Calculated properties

Task: estimate the r2SCAN+D3(BJ) result for H2SeO3 (P1) (at 6 GPa).
Answer: unit cell dimension a 3.924 Å, b-axis lattice constant 5.005 Å, lattice constant c 5.617 Å, density ρ 4.004 g/cm3, mean nearest-neighbour (NN) spacing 1.204 Å and minimum distance from O to its nearest neighbors 0.994 Å
Experimentally, H2SeO3 (orthorhombic, P212121) at ambient pressure has a density of 3.004 g/cm³.

Task: estimate the DFT-PBE result for orthorhombic niobium pentoxide (Nb2O5) (Pbam, no. 55) ((010) in-plane biaxial strain of +0.75%).
Answer: unit cell dimension a 5.769 Å, b-axis lattice constant 12.05 Å, lattice constant c 3.611 Å, density ρ 3.516 g/cm3, mean nearest-neighbour (NN) spacing 1.856 Å and minimum distance from Nb to its nearest neighbors 1.800 Å
Experimentally, unstrained Nb2O5 (phase not stated) has a density of 4.5 g/cm³.

Q: What does PBE+U give for triclinic Li3YV4O12 (lithium yttrium vanadium oxide) (P1, no. 1)?
A: The unit cell dimension a is 6.379 Å, the b-axis lattice constant is 6.387 Å and the lattice constant c is 6.390 Å.

Q: What does DFT-PBE give for Si6C5Ge (Cm) (at 8 GPa)?
A: The unit cell dimension a is 16.78 Å, the b-axis lattice constant is 3.111 Å, the lattice constant c is 5.589 Å, the density ρ is 3.630 g/cm3, the mean nearest-neighbour (NN) spacing is 1.911 Å and the minimum distance from Ge to its nearest neighbors is 2.201 Å.

Task: estimate the DFT-r2SCAN result for Sc4Al3N7 (R-3m).
Answer: unit cell dimension a 3.058 Å, lattice constant c 52.30 Å, density ρ 4.221 g/cm3, mean nearest-neighbour (NN) spacing 2.143 Å, minimum distance from Al to its nearest neighbors 2.091 Å and longest Al–X distance (X = first-shell neighbor) 2.111 Å

Q: What does DFT-PBEsol give for CsCl-type ScAl ((111) in-plane biaxial strain of +1.5%)?
A: The unit cell dimension a is 3.376 Å, the density ρ is 3.105 g/cm3, the mean nearest-neighbour (NN) spacing is 2.891 Å, the minimum distance from Sc to its nearest neighbors is 2.891 Å, the longest Sc–X distance (X = first-shell neighbor) is 2.935 Å and the ε_zz (z normal to the (111) plane) is -0.190 %.
Measurements on unstrained ScAl (CsCl type, Pm-3m) find a = 3.45 Å (298 K).

Task: estimate the DFT-PBEsol result for a freestanding sheet of copper tungsten sulfide (Cu2WS4).
Answer: unit cell dimension a 5.369 Å, mean nearest-neighbour (NN) spacing 2.250 Å and height difference Δz between the highest and lowest atoms 2.578 Å

Task: estimate the DFT-PBEsol result for tetragonal PtPd2NiSi4 (platinum palladium nickel silicide) (P4mm, no. 99) ((001) in-plane biaxial strain of -2.4%).
Answer: unit cell dimension a 3.232 Å, lattice constant c 10.02 Å, density ρ 9.189 g/cm3, mean nearest-neighbour (NN) spacing 2.411 Å, minimum distance from Pd to its nearest neighbors 2.450 Å and longest Pd–X distance (X = first-shell neighbor) 2.867 Å

Task: estimate the DFT-PBE result for rhombohedral InGaNAs (R3m, no. 160).
Answer: unit cell dimension a 3.812 Å, lattice constant c 18.77 Å, density ρ 5.768 g/cm3, mean nearest-neighbour (NN) spacing 2.158 Å, minimum distance from Ga to its nearest neighbors 1.964 Å and longest Ga–X distance (X = first-shell neighbor) 1.964 Å

Task: estimate the DFT-PBE result for monoclinic Ga6PNAs3Sb (Cm, no. 8) ((010) in-plane biaxial strain of +0.5%).
Answer: unit cell dimension a 17.21 Å, b-axis lattice constant 3.943 Å, lattice constant c 7.978 Å, density ρ 5.105 g/cm3, mean nearest-neighbour (NN) spacing 2.331 Å and minimum distance from As to its nearest neighbors 2.424 Å

Q: What does DFT-PBEsol give for orthorhombic In2Ga2P3Sb (Amm2, no. 38)?
A: The unit cell dimension a is 4.085 Å, the b-axis lattice constant is 8.257 Å, the lattice constant c is 11.73 Å, the density ρ is 4.902 g/cm3 and the mean nearest-neighbour (NN) spacing is 2.463 Å.

Task: estimate the DFT-PBE result for rhombohedral InB2P3 (R3, no. 146) ((11-20) in-plane biaxial strain of +2%).
Answer: unit cell dimension a 6.185 Å, lattice constant c 18.40 Å, density ρ 3.808 g/cm3, mean nearest-neighbour (NN) spacing 2.078 Å, minimum distance from P to its nearest neighbors 1.912 Å and longest P–X distance (X = first-shell neighbor) 2.651 Å

Task: estimate the DFT-r2SCAN result for orthorhombic Sr3ZrTi2O9 (strontium zirconium titanium oxide) (Cmmm, no. 65) ((001) in-plane biaxial strain of -2.25%).
Answer: unit cell dimension a 5.509 Å, b-axis lattice constant 16.54 Å, lattice constant c 4.069 Å, density ρ 5.320 g/cm3, mean nearest-neighbour (NN) spacing 2.089 Å and minimum distance from Ti to its nearest neighbors 1.893 Å

Q: What does DFT-PBEsol give for orthorhombic Pb2HfTiO6 (lead hafnium titanium oxide) (Amm2, no. 38)?
A: The unit cell dimension a is 7.922 Å, the b-axis lattice constant is 5.733 Å, the lattice constant c is 5.874 Å, the density ρ is 9.171 g/cm3 and the mean nearest-neighbour (NN) spacing is 2.018 Å.

Q: What does DFT-PBE give for trigonal CoZnO2 (cobalt zinc oxide) (P3m1, no. 156) ((0001) in-plane biaxial strain of -0.75%) (remark: not the ground state)?
A: The unit cell dimension a is 3.216 Å, the lattice constant c is 5.348 Å, the density ρ is 5.418 g/cm3, the mean nearest-neighbour (NN) spacing is 1.978 Å, the minimum distance from O to its nearest neighbors is 1.974 Å and the longest O–X distance (X = first-shell neighbor) is 2.003 Å.

Q: What does DFT-r2SCAN give for orthorhombic TaTi3Si2Ge2 (Pmmm, no. 47) (uniaxial strain ε = +4.5% along [010])?
A: The unit cell dimension a is 3.639 Å, the b-axis lattice constant is 4.771 Å, the lattice constant c is 7.366 Å, the density ρ is 6.830 g/cm3, the mean nearest-neighbour (NN) spacing is 2.581 Å and the minimum distance from Ta to its nearest neighbors is 2.617 Å.

Task: estimate the DFT-PBEsol result for hexagonal Ti3Co3GeSi2 (P-6, no. 174).
Answer: unit cell dimension a 6.018 Å, lattice constant c 3.668 Å, density ρ 6.482 g/cm3 and mean nearest-neighbour (NN) spacing 2.396 Å

Q: What does DFT-PBEsol give for hexagonal Ti4AlC2Sn (P-6m2, no. 187)?
A: The unit cell dimension a is 3.090 Å, the lattice constant c is 13.63 Å, the density ρ is 5.321 g/cm3, the mean nearest-neighbour (NN) spacing is 2.305 Å, the minimum distance from Sn to its nearest neighbors is 2.934 Å and the longest Sn–X distance (X = first-shell neighbor) is 3.090 Å.

Task: estimate the DFT-PBEsol result for Ge5SiN8 (I-4) (-1.2% biaxial strain in the (001) plane).
Answer: unit cell dimension a 6.688 Å, lattice constant c 6.805 Å, density ρ 5.491 g/cm3, mean nearest-neighbour (NN) spacing 1.802 Å, minimum distance from N to its nearest neighbors 1.753 Å and longest N–X distance (X = first-shell neighbor) 1.856 Å

Task: estimate the DFT-PBEsol result for monoclinic La4CuAlO8 (lanthanum copper aluminum oxide) (C2/m, no. 12).
Answer: unit cell dimension a 12.49 Å, b-axis lattice constant 5.344 Å, lattice constant c 5.602 Å, density ρ 6.877 g/cm3, mean nearest-neighbour (NN) spacing 2.088 Å and angle between the a and c axes of the conventional cell 90.37 deg

Q: What does DFT-PBEsol give for Zn2AgBiO4 (Pmc21) (+1.5% biaxial strain in the (001) plane)?
A: The unit cell dimension a is 3.107 Å, the b-axis lattice constant is 11.62 Å, the lattice constant c is 6.104 Å, the density ρ is 7.714 g/cm3, the mean nearest-neighbour (NN) spacing is 2.059 Å and the minimum distance from O to its nearest neighbors is 2.024 Å.

Task: estimate the DFT-PBE result for TiNbO4 (Cmmm).
Answer: unit cell dimension a 6.682 Å, b-axis lattice constant 6.824 Å, lattice constant c 2.984 Å, density ρ 4.997 g/cm3 and mean nearest-neighbour (NN) spacing 2.003 Å

Task: estimate the DFT-PBE result for hexagonal Mg2SmCo9 intermetallic (P6_3/mmc, no. 194).
Answer: unit cell dimension a 4.914 Å and lattice constant c 15.67 Å

Q: What does DFT-PBEsol give for ilmenite-type CoMnO3 (uniaxial strain ε = -1.5% along [0001])?
A: The unit cell dimension a is 4.836 Å, the lattice constant c is 13.45 Å, the density ρ is 5.921 g/cm3, the mean nearest-neighbour (NN) spacing is 1.871 Å, the minimum distance from O to its nearest neighbors is 1.858 Å and the longest O–X distance (X = first-shell neighbor) is 2.105 Å.
Experiment gives unstrained CoMnO3 (ilmenite, R-3) a = 4.933, c = 13.71 Å (298 K).